Calculated properties

Ti4ZnCoN2 in Amm2, biaxial ε_∥ = +1.2%, (010) plane; GGA-PBEsol; density of electronic states g(E) within roughly 0.2 eV on either side of the Fermi level: 0.619 states/eV per atom; energy relative to the unstrained structure: 4.367 meV atom⁻¹; ⟨σ_∥⟩ (tension positive): 4.861 GPa